Calculated properties

* Rh at the bcc Mo Σ3(110) twist grain boundary, 0.84 nm² per solute atom: DFT-PBEsol (remark: only its sign in r2SCAN was checked against measurements) free-surface minus interface segregation energy per solute atom (Rice-Wang, negative = embrittling), with the solute at its as-cleaved surface site -0.38 eV